Calculated properties

When a neutral Th-site vacancy in KThCuS3 (Cmcm) (36-atom cell) is calculated with r2SCAN meta-GGA, the net spin magnetisation per cell is 4 μ_B and the largest on-site spin moment is 0.338 μ_B. When In on the vanadium site in MoVTe4 (P-3m1) (1 in 6) is calculated with r²SCAN+rVV10 (remark: doubtful: the moment doesn't fit the electron count, so bands are partly filled on this k-mesh), the net spin magnetisation per cell is 7.164 μ_B and the largest on-site spin moment is 1.983 μ_B. We ran DFT (PBEsol) on Co on the Fe site in a sheet of YFeF6 (25% Co) and found that its net spin magnetisation per cell is 19 μ_B and its largest on-site spin moment is 4.053 μ_B. We ran r2SCAN meta-GGA on Te on the Al site in Al2O3 (aluminium oxide) (Pbcn) (12.5% Te) and found that its net spin magnetisation per cell is 1 μ_B and its largest on-site spin moment is 0.214 μ_B. We ran r²SCAN+D3(BJ) on Hg on the Al site in H6AlO4I (C2/c) (1 in 4) and found that its net spin magnetisation per cell is 1 μ_B and its largest on-site spin moment is 0.212 μ_B. When P substituting for O (4-fold site) in post-perovskite MgGeO3 (Cmcm) (1 in 18) is calculated with PBEsol+SOC, the net spin magnetisation per cell is 1 μ_B, the largest on-site spin moment is 0.360 μ_B and the maximum absolute m_orb over all atomic sites is 0.002 μ_B. We ran WC on Bi substituting for Ge in alpha-PbO2-type GeO2 (Pbcn) (1 in 8) (remark: doubtful) and found that its net spin magnetisation per cell is 0.265 μ_B and its largest on-site spin moment is 0.058 μ_B. We ran DFT (PBEsol) on Sc on the Ca site in Li2CaMgCl6 (R3) (1 in 4) and found that its net spin magnetisation per cell is 1 μ_B and its largest on-site spin moment is 0.669 μ_B.